Computed values

According to HSE06 ΔSCF, a Hf atom (bonded to 6 O at 1.93 to 2.23 Å and 1 H at 2.10 Å; bonded to the added H; 1.3 Å into the monoclinic HfO2 from the interface) at interstitial H (charge -1; 0.5 Å into the amorphous SiO2 from the interface) in a stack of monoclinic HfO2(001) on amorphous SiO2 (remark: atoms' shifts narrowly missed their lab check; one small model of the interface; the frozen core made Hf's shifts 21% too large in test molecules) has a ΔBE of Hf 4f (reference: mean line inside monoclinic HfO2, defect absent) of -0.48 eV.

According to HSE06 ΔSCF, a Hf atom (bonded to 7 O at 2.04 to 2.25 Å; 4.9 Å into the amorphous HfO2 from the SiO2/HfO2 interface nearest the channel's lower face) in a stack of HfO2 on (001) Si with a nitrided SiO2 IL (remark: atoms' shifts narrowly missed their lab check; one small model of the interface; a final state kept from drawing electrons into an empty level; the frozen core made Hf's shifts 21% too large in test molecules) has a Hf 4f binding energy shift relative to the average inside the amorphous HfO2 of 0.14 eV.

According to PBEsol ΔSCF on HSE06 geometries, a Hf atom (bonded to 5 O at 1.94 to 2.16 Å; 2.3 Å from the defect's centre; 1.0 Å into the orthorhombic Hf0.5Zr0.5O2 from the interface) at an O vacancy (charge +2; 0.6 Å into the amorphous SiO2 from the interface) in a stack of o-Hf0.5Zr0.5O2(100)/a-SiO2 heterostructure (remark: atoms' shifts narrowly missed their lab check; one small model of the interface; the alloy is an ordered stand-in; includes a wider rearrangement of the stack; atoms move off their sites; the frozen core made Hf's shifts 21% too large in test molecules) has a Hf 4f core-level shift (CLS) referenced to the same atom in the defect-free cell of 0.06 eV, an initial-state component of the Hf 4f CLS vs. the same atom in the defect-free cell of 0.03 eV and a final-state relaxation contribution to the Hf 4f BE shift vs. the same atom with no defect of 0.03 eV.

According to PBEsol ΔSCF on r2SCAN geometries, Y on Hf's site next to a vacancy of O in monoclinic HfO2 (space group P21/c) (charge +1, on the O site with 3 Hf at 2.04 to 2.14 Å, atom: Hf with 6 O at 2.02 to 2.15 Å, 2.3 Å from the defect) (remark: such values missed their lab check, which had only other elements; the frozen core may make Hf's shifts 10 to 20% too large) has a Hf 4f binding energy shift with respect to the pristine bulk of 0.41 eV.